1. NdLaH6 (R-3m), -3% uniaxial strain along [11-20]: DFT (PBE) net magnetic moment μ 0.39 μ_B/atom
2. MgGe2SnTe5 (P3m1): DFT (PBEsol) density of states within about 0.2 eV of the Fermi energy 0.612 states/eV per atom
3. defect chalcopyrite In2ZnSe4: DFT (PBE) conduction-band effective mass 0.12 mₑ
4. NbTa2HfO8 (Imm2): MACE-MPA-0 (machine-learned potential) heat of formation -2.94 eV atom⁻¹
5. AlIn2As3 (P3m1): DFT (PBEsol) elastic modulus C33 114.8 GPa, elastic modulus C44 26.30 GPa, ν_VRH 0.287, H_V (empirical estimate) 4.539 GPa, aggregate compressional wave velocity V_P 4.462 km s⁻¹, transverse acoustic velocity v_T in polycrystalline form 2.439 km s⁻¹
6. PtFe (Pm-3m): DFT-LDA (remark: not the ground state) density of states within about 0.2 eV of the Fermi energy 1.478 states/eV per atom, spin polarization around the Fermi energy -80.41 %, maximum local spin moment 2.855 μ_B [experiment: PtFe (CuAuI type, P4/mmm): ordered moment = 2.8 μB (for Fe, 300 K, atomically ordered)]
7. RuSi2 (Fm-3m), on the lattice of NiSi2: DFT (PBE) minimum optical phonon frequency ω_min at the Γ point (imaginary modes negative) 339.2 cm⁻¹
8. Al3NSb2 (P3m1): r2SCAN meta-GGA density of states within about 0.2 eV of the Fermi energy 0.155 states/eV per atom
9. YGe2GaSe5 (P3m1): rVV10 (remark: doubtful: the gap is so narrow that the bands may be crossed or inverted) calculated electronic band gap 0.11 eV
10. InYO3 (R32): DFT-LDA calculated E_g^dir 2.795 eV
11. CoPd (Pm): DFT (PBE) density of states within about 0.2 eV of the Fermi energy 1.007 states/eV per atom, spin polarization around the Fermi energy -72.64 %, maximum local spin moment 1.921 μ_B [experiment: CoPd (phase not stated): ordered moment = 1.97 μB (for Co, neutron diffraction)]
12. V2InAgO6 (P4/mmm), at 4 GPa: DFT (PBEsol) lattice constant a 3.736 Å, unit cell dimension c 7.503 Å, volumetric mass density 6.670 g/cc, average nearest-neighbor distance 2.014 Å, shortest V nearest-neighbour distance 1.831 Å, maximum first-shell V–neighbour separation r_max 1.920 Å
13. ScLaSi2O7 (C2), at 16 GPa: GW (G₀W₀@PBE) calculated E_g^dir 7.788 eV
14. ordered Sn0.5Ge0.5S2, nanosheet: HSEsol ionization potential 7.19 eV
15. Co8TiNb2Ta (P3m1): DFT (PBE) heat of formation -0.22 eV atom⁻¹
16. Au2Th (P6/mmm), at 4.5 GPa: DFT (PBEsol) calculated electronic band gap 0.00 eV
17. α-Si3N4: DFT (PBE) lattice constant a 7.809 Å, unit cell dimension c 5.660 Å, volumetric mass density 3.117 g/cc, average nearest-neighbor distance 1.739 Å, shortest Si nearest-neighbour distance 1.733 Å, maximum first-shell Si–neighbour separation r_max 1.761 Å [experiment: a = 7.765, c = 5.622 Å (α), density = 3.2 g/cm³ (α, ceramic, hot pressed)]
18. Al6Cu5Ir (Pmmm): MACE-MPA-0 (machine-learned potential) K_0 138 GPa
19. Ag2AuZn (Pmm2): DFT-LDA (remark: doubtful) Fermi-surface average of v_F 10.28 10⁵ m/s
20. HfZrO4 (Pc), +2.25% uniaxial strain along [001]: HSE06@PBE calculated electronic band gap 5.77 eV
21. AlSb (R-3m), at 4 GPa: DFT (PBEsol) density of states within about 0.2 eV of the Fermi energy 0.504 states/eV per atom, Fermi-surface average of v_F 14.12 10⁵ m/s
22. NbVO4 (Cmmm), spins alternating (010) planes: r2SCAN meta-GGA density of states within about 0.4 eV of the Fermi energy 0.444 states/eV per atom, maximum local spin moment 1.319 μ_B
23. ordered Mg0.5Zn1.5SnSe3 (P31m): PET-OMat-S+D3(BJ) (machine-learned potential) cell volume per atom 27.5 Å3/atom
24. Ge3S2Se (P2/m): DFT (PBEsol) volumetric mass density 5.048 g/cc, average nearest-neighbor distance 2.689 Å, lattice constant a 6.625 Å, length of lattice vector b 3.824 Å, unit cell dimension c 9.374 Å, interaxial angle β in the conventional cell 90.02 deg
25. Co3IrGeSi3 (R3), at 2.5 GPa: SevenNet-l3i5 (machine-learned potential) cell volume per atom 11.8 Å3/atom
26. Mn2NCl (P3m1), spins alternating (11-20) planes: DFT (PBE) net magnetic moment μ 0.00 μ_B/atom
27. LaPO4 (I41/amd): DFT (PBE) minimum optical phonon frequency ω_min at the Γ point (imaginary modes negative) 110.7 cm⁻¹
28. ordered Ta0.8Nb0.2N (Amm2), -3% biaxial strain in the (001) plane: LAK density of states within about 0.2 eV of the Fermi energy 0.022 states/eV per atom, E_strain 53.90 meV per atom, ⟨σ_∥⟩ (tension positive) -26.98 GPa
29. ordered AlP0.5Sb0.5 (R3m): r2SCAN meta-GGA (remark: without LO-TO splitting) maximum zone-center phonon frequency (no LO-TO splitting) 419 cm⁻¹
30. PbInLi2 (Fm-3m): DFT (PBEsol) density of states within about 0.2 eV of the Fermi energy 0.335 states/eV per atom, Voigt–Reuss–Hill shear modulus 17.06 GPa, Young's modulus (Voigt–Reuss–Hill average) 44.30 GPa, elastic modulus C11 47.60 GPa, elastic modulus C12 31.19 GPa, elastic modulus C44 27.71 GPa
31. Sn3N4 (P31c), -1.2% uniaxial strain along [1-100]: DFT (PBEsol) lattice constant a 9.034 Å, unit cell dimension c 6.612 Å, volumetric mass density 5.809 g/cc, average nearest-neighbor distance 2.028 Å, shortest Sn nearest-neighbour distance 2.021 Å, maximum first-shell Sn–neighbour separation r_max 2.061 Å [experiment: unstrained Sn3N4 (γ, spinel, Fd-3m): density = 7.42 g/cm³]
32. ordered Ge1.5Si1.5N4 (Pm), -3% uniaxial strain along [001]: DFT (PBEsol) calculated E_g^dir 3.420 eV